Simulation summary

Formula, Space group, lab value, Theory, Remark, Formation energy from the elements [eV/atom]
C6 Cr12 La1, R-3m, -, DFT-PBE, -, -0.02
cobalt monoaluminide, R-3m, "CoAl (CsCl type, Pm-3m): formation enthalpy -26.4 kcal/mol", DFT-r2SCAN, doubtful: it includes the strain energy of another functional's geometry, -0.16
Ir1 Mo3, Pmm2, -, DFT-PBEsol, -, 0.04
WC-type MoN, P-6m2, MoN (phase not stated): formation enthalpy -70 kJ/mol, PET-OMat-S (machine-learned potential), -, -0.40